Simulation summary

PBEsol+SOC predicts that Nb<sub>3</sub>Au<sub>2</sub> (I4/mmm) has a ρ(300 K) of 28.0 μΩ-cm.
r²SCAN+rVV10 gives AmOBr (P4/nmm) a formation energy per atom of -2.80 eV per atom. When it is measured, the formation enthalpy is -887 kJ/mol (298 K).
r2SCAN predicts that Y<sub>3</sub>WO<sub>6</sub>(BO<sub>3</sub>) (P6<sub>3</sub>) has a one-dimensional r.m.s. amplitude of vibration of yttrium atoms at 298 K of 0.068 angstrom, a one-dimensional r.m.s. amplitude of vibration of tungsten atoms at 298 K of 0.058 angstrom, a one-dimensional r.m.s. amplitude of vibration of boron atoms at 298 K of 0.072 angstrom and a one-dimensional r.m.s. amplitude of vibration of oxygen atoms at 298 K of 0.084 angstrom.
r2SCAN gives the N 1s core level of Mg<sub>3</sub>MoN<sub>4</sub> (Pmn2<sub>1</sub>) (reference: TiN, in space group 225) a core-electron binding energy (CEBE) measured from the VB top of 394.57 eV, a core-level binding energy shift of -2.60 eV, an initial-state CLS of -3.41 eV and a final-state screening contribution to the chemical shift of 0.81 eV.